Calculated properties

DFT (PBEsol) predicts that RbSiH<sub>2</sub> [C2] (+1% equibiaxial strain in (100)) has a calculated lowest direct bandgap of 2.268 eV.
DFT (PBEsol) gives scheelite-type HfSiO4 [I41/a] (-1.2% biaxial strain in the (110) plane) a calculated lowest direct bandgap of 4.977 eV.
DFT-LDA predicts that MgAg2GeS4 [P-42m] has a calculated lowest direct bandgap of 0.453 eV.
HSE06 hybrid DFT predicts that MgGeP<sub>2</sub>O<sub>8</sub> [C2/m] has a calculated lowest direct bandgap of 5.657 eV.